Simulation summary

A neutral Te vacancy (site 3 of 5) in La4SbTe7 (P-4m2) (24-atom cell) was studied in GGA-PBEsol, where its DOS within ~0.4 eV of EF equals 0.174 states/eV per atom.
Within GGA-PBEsol, the (11-20) surface of ordered In0.25Ga0.75P0.75As0.25 (R3m) (9.9 Å slab) is found to have a surface energy γ of 0.66 J/m2.
Within r2SCAN meta-GGA, the point defect Hg_Li in RuLi2Na2O4 (C2/m) (1 out of 6) (remark: not the ground state) is found to have a cell parameter a of 10.85 Å, a lattice parameter b of 3.121 Å, a c-axis lattice parameter of 7.575 Å and a lattice volume change on a per-atom basis of 6.119 %.
A neutral Sc-on-Pt antisite (11-fold site) in ScPt5P (P4/mmm) (28-atom cell) was studied in DFT-LDA, where its DOS within ~0.4 eV of EF equals 0.318 states/eV per atom.
Within r2SCAN meta-GGA, Ga substituting for Sn (site 1 of 4) in Mg3Sn5O8 (P4mm) (1 in 10) is found to have a computed width of the largest electronic gap close to EF of 0.630 eV and a computed occupied-unoccupied gap of 0.630 eV.
The point defect Ir_Co in TaCoSr2O6 (Fm-3m) (1 out of 4) was studied in HISS, where its M_tot per cell equals 6 Bohr magnetons and its largest local spin magnetic moment μ_spin equals 1.791 Bohr magnetons.
Lu3AlN (Pm-3m) was studied in GGA-PBEsol, where its reflectance (589 nm) equals 58.04 %, its refractive index at a wavelength of 589 nm equals 4.513, its refractive index at a wavelength of 193 nm equals 1.433 and its 193 nm extinction coefficient equals 1.657.
The point defect Al_V in zircon-type lanthanum vanadate (1 out of 8) was studied in r2SCAN meta-GGA (remark: doubtful), where its energy of substitution equals 5.08 eV.
Within PET-MAD-S 1.6 (machine-learned potential), CaCs2I4 (I4/mmm) is found to have a cell volume per atom of 51.8 Å^3/atom.
Within MS-PBEl, PtCo2Ir (P4/nmm) is found to have a net magnetization of 1.05 Bohr magnetons per atom.
Within optB86b-vdW, the (110) surface of ordered W0.5Mo0.5Si (P4mm) (13.4 Å slab) (remark: doubtful: it includes the strain energy of another functional's geometry) is found to have a surface energy γ of 2.52 J/m2.
Within vdW-DF-cx, the (101) surface of In2Ir3V (P4/mmm) (5.6 Å slab) (remark: doubtful: it includes the strain energy of another functional's geometry) is found to have a surface energy γ of 2.30 J/m2.
RhCoNb6 (Pm-3) was studied in DFT-LDA, where its DOS within ~0.4 eV of EF equals 0.997 states/eV per atom.
Within r2SCAN meta-GGA, a neutral Se-on-Ag antisite in AgSeF5 (Cc) (28-atom cell, from the pure elements) (remark: doubtful: it includes the strain energy of another functional's geometry) is found to have a formation energy E_f of 2.72 eV.
Within PBEsol+DMFT, Al3AgCo2 (P4/mmm) is found to have a largest long-lived d-shell local moment in the paramagnetic state of 0.203 Bohr magnetons, a maximum instantaneous local moment of a d shell of 1.317 Bohr magnetons and a m*/m_band of 1.369.
The point defect Ta_Mo (site 2 of 2) in MoNaO2 (P-1) (1 out of 8) was studied in optPBE-vdW (remark: doubtful: it includes the strain energy of another functional's geometry), where its energy of substitution equals -0.92 eV.
Within HSE06 hybrid DFT, the (100) surface of BaSrCdPBi (Cmc2_1) (4.6 Å slab) is found to have a computed minimum direct band gap of 0.728 eV.
Within PET-MAD-S 1.6 (machine-learned potential), the (0001) surface of Cu3Zr (P6_3/mmc) (8.4 Å slab) is found to have a surface energy γ of 1.83 J/m2.
Al3CuMoNb (P6_3mc) was studied in PBEsol+DMFT, where its largest long-lived d-shell local moment in the paramagnetic state equals 0.104 Bohr magnetons, its maximum instantaneous local moment of a d shell equals 1.773 Bohr magnetons and its m*/m_band equals 1.104.
Within GGA-PBEsol, the (100) surface of CrK2FrO4 (I-42m) (9.6 Å slab) (remark: doubtful: the cell isn't fully relaxed) is found to have a net magnetization of 0.12 Bohr magnetons per atom.
The point defect Au_Pd (6-fold site) in AlPdLu (P31m) (1 out of 9) was studied in r2SCAN+rVV10, where its DOS within ~0.4 eV of EF equals 0.558 states/eV per atom.
CoMn2Fe6 (R-3) was studied in r2SCAN meta-GGA (remark: doubtful: the cell isn't fully relaxed), where its E_form equals 0.09 eV per atom.
CuCo2Zr2 (P4/mbm) was studied in r2SCAN meta-GGA, where its cell volume per atom equals 15.3 Å^3/atom.
Within r2SCAN+SOC, Pt6LaGe3Si (P-6m2) is found to have a DOS within ~0.4 eV of EF of 0.376 states/eV per atom.
Within r2SCAN+D3(BJ), an isolated sheet of NbZr2Se6 (C2/m) (1-layer-thick film) is found to have an energy of cleavage of 0.36 J/m2.
Within r2SCAN meta-GGA, the point defect O_i^{0} in In5PdSc (P4/mmm) (28 atoms/cell) is found to have a largest displacement of a host atom of 0.256 Å.
Within HSE06 hybrid DFT, the point defect Sr_Mg^{0} in In7MgSr2 (P-4m2) (40 atoms/cell) is found to have a DOS within ~0.4 eV of EF of 0.269 states/eV per atom.
SnCu5 (R32) was studied in r2SCAN meta-GGA, where its reflectance (589 nm) equals 68.21 %, its refractive index at a wavelength of 589 nm equals 1.486 and its 193 nm extinction coefficient equals 1.903.
A (010)-oriented slab of Zn3Sr2O5 (slab thickness of about 8 Å, indexed in the ordered cell, Zn atoms nearest the surface replaced with Cd) was studied in vdW-DF-cx, where its ionization potential (IP) equals 4.20 eV.
Mo3V5 (P4/mmm) was studied in GGA-PBEsol, where its cell volume per atom equals 13.7 Å^3/atom.
Within DFT-LDA, Br substituting for Se (site 1 of 2) in BeCdSe2 (Pmc21) (1 in 16) (remark: doubtful: it includes the strain energy of another functional's geometry) is found to have an energy of substitution of 1.32 eV.
Within r2SCAN meta-GGA, the point defect Sb_i^{0} in BiSrBaSbO6 (R3) (30 atoms/cell) is found to have a largest displacement of a host atom of 1.779 Å.